amorphous Ta2O5 with 4.7 OH/nm², reaction HfCp(OMe)3 → Hf(C5H5)(OMe)2* + OMe* (HfCp(OMe)3 = (cyclopentadienyl)trimethoxohafnium), 1.27 nm² surface unit cell, gas-phase pressure of 10 Pa; transition-state theory on HSE06-D3(BJ)//r²SCAN+rVV10 (remark: r2SCAN+rVV10 missed its lab check on sticking probabilities; crowded by its periodic images; includes a rearrangement of the surface; one patch of a glass that a learned potential made; the saddle may be that of another motion; the slab has a lower form; with estimated vibrations); log10 of the rate constant of the reaction from the adsorbed state in s⁻¹ (250 °C): 7.9
InGaZnO4 quenched into the amorphous state at 3 K ps⁻¹, In atom (bonded to 6 O at 2.09 to 2.37 Å), melt-quench model no. 7, without defects; HSE06 on r²SCAN geometries (remark: such values missed their lab check, which had only other elements; a learned potential made the glass); quadrupole coupling C_Q of ¹¹⁵In: 131 MHz
monoclinic hafnium oxide, Sr-for-Hf substitution, spin state with total moment 1 μB for defect charge +1 and 0 μB for defect charge 0, metastable form of the defect at charge 0; DFT-HSE06 (remark: from an extrapolated curve; such values missed their lab check); relaxation energy (charge +1, from the geometry of charge 0): 1.09 eV; Huang Rhys factor (charge +1, from the geometry of charge 0): 30
hydrogen at the (11-22)[1-100] symmetric tilt grain boundary in hcp ruthenium, Ru substitutional site, 0.5 Å off the boundary plane, 1 solute/0.95 nm²; DFT-r2SCAN (remark: this method missed its lab check; the solute relaxes over 1 Å off that site); segregation energy from an interstitial site in bulk Ru (negative if bound): 1.86 eV
disilicon dinitride oxide (Cmc21), F-for-O substitution, charge +1, atom: N with 3 Si at 1.68 to 1.75 Å, 2.7 Å from the defect; PBEsol ΔSCF on r²SCAN geometries (remark: such values missed their lab check); core-level N 1s binding-energy shift (relative to the perfect crystal): 0.99 eV
gas-phase dissociative ionization e⁻ + Si2H5(NiPr2) → SiH3SiHN(CH(CH3)2)2⁺ + H + 2 e⁻, parent molecule: (diisopropylamino)disilane; ωB97M-V//ωB97X-D3(BJ) (remark: not checked against measurements); thermochemical threshold energy at 0 K: 9.37 eV
hydroxylated α-Al2O3(0001), with 15.3 bridging OH per nm², band of the bend of OH bonded to two Al (the highest in wavenumber of 4 such; one mode per cell) at the reacting site after the step O-H* + MoOCl4 → O-MoOCl3* + HCl, 1.4 nm² cell; DFT-PBEsol (remark: such values missed their lab check in r2SCAN+rVV10; the product may have lower forms); harmonic wavenumber: 983 cm-1
gas-phase dissociative ionization e⁻ + Ta(NtBu)(NMe2) → Ta(NtBu)⁺ + NMe2 + 2 e⁻; PBE0-D3(BJ)//ωB97X-D3(BJ) (remark: not checked against measurements; a ground state's spin is unsure); thermochemical threshold energy at 0 K: 10.43 eV
beta-gallium oxide, Te-for-O substitution, on O bonded to 3 Ga at 1.91 Å on average, magnetization 0 μB per cell at charge +2 and 1 μB per cell at charge +1; HISS (remark: a lower electronic state was found; one charge is never the lowest (negative U); one vibration describes it poorly; such values missed their lab check); Huang Rhys factor (charge +2, from the geometry of charge +1): 44; effective phonon energy (charge +2, along the +2/+1 configuration coordinate): 45 meV; Huang Rhys factor (charge +1, from the geometry of charge +2): 58; effective phonon energy (charge +1, along the +2/+1 configuration coordinate): 32 meV
the reaction CH3C(O)CHC(O)O* → CH3C(O)CHCO* + O* on Cu(111); optB88-vdW//rev-vdW-DF2 (remark: not checked against measurements); reaction energy (each species adsorbed separately): 0.86 eV
initially clean W(110) with 3.5 F atoms added per nm², recoil ejection of F from the surface, 5.498 eV primary knock-on atom F in the topmost position, 2 F–W bonds to the slab, directed along the normal toward vacuum, 0.85 nm² cell, 0 K, one simulation; r²SCAN molecular dynamics; rise of the F (at 7.44 fs): 0.54 Å; rise of the F (at 16.12 fs): 1.07 Å; rise of the F (at 24.89 fs): 1.51 Å; rise of the F (at 37.8 fs): 2.04 Å; rise of the F (at 53.1 fs): 2.57 Å; rise of the F (at 67.26 fs): 3.01 Å
[VO(C2H3O2)(OH)2(H2O)](aq), distorted octahedral, singlet, ligand bound by 2 carboxyl O; ligand, in any protonation state: acetate; B3LYP-D4/C-PCM with no outer waters; bond length from V to the ligand's carboxyl O: 2.108 Å; bond length from V to oxo: 1.569 Å; bond length from V to hydroxide: 1.791 Å; bond length from V to water: 2.383 Å
gaseous PdI2⁺, doublet, rearranged, cation of: palladium diiodide; ωB97X-D3(BJ); Hirshfeld charge on the Pd atom: 0.55 e; Hirshfeld charge on each I atom: 0.23 e; Hirshfeld spin population on the Pd atom: 0.67; Hirshfeld spin population on each I atom: 0.17
gas-phase ion-pair dissociation e⁻ + OsO4 → OsO3⁺ + O⁻ + e⁻; ωB97M-V//ωB97X-D3(BJ) (remark: not checked against measurements); thermochemical threshold energy at 0 K: 13.96 eV
gallium zinc oxide (amorphous, 1 Ga per 2 Zn), O atom (bonded to 3 Zn; 2.51 Å from the defect) at an O vacancy (charge +2; the missing O was bonded to 1 Ga and 3 Zn; nearest metals Ga at 2.1 Å, Zn at 2.2 Å, Zn at 2.4 Å, Zn at 3.1 Å and Zn at 3.1 Å); LAK on r²SCAN geometries (remark: such values missed their lab check; a learned potential made the glass); quadrupole coupling C_Q of ¹⁷O: 4.15 MHz
gas-phase ion-pair formation e⁻ + Rh(MeCp)(C4H6) → Rh(C4H6)⁺ + MeCp⁻ + e⁻, ligand: butadiene; B2GP-PLYP-D3(BJ)//ωB97X-D3(BJ) (remark: not checked against measurements); thermochemical threshold energy at 0 K: 9.18 eV